Computed values

AuAg4Al (Cmmm) by PBEsol (remark: without LO-TO splitting) -> highest-frequency Γ mode without LO–TO splitting 202 1/cm
InSnBi, thin film exposing the (100) face, about 9 Å thick, with Hg for the outermost In by HSE06 -> work function 4.07 eV